Simulation summary

Calculations on an O atom (bonded to 1 In, 1 Ga and 2 Zn; 3.89 Å from the defect) at interstitial H (charge -1; as a hydroxyl; nearest metals Ga at 2.4 Å, Zn at 2.5 Å, In at 2.5 Å, Zn at 3.0 Å and In at 3.0 Å) in InGaZnO₄ in a low-density amorphous state at 4.75 g/cm³ with r2SCAN (remark: such values missed their lab check; a learned potential made the glass; it may ionize in a larger cell; metals trap two of the electrons, and in HSE06 such forms are almost never as stable as charge +1) yield a quadrupole coupling C_Q of ¹⁷O of -2.69 MHz and a field-gradient asymmetry η of 0.24.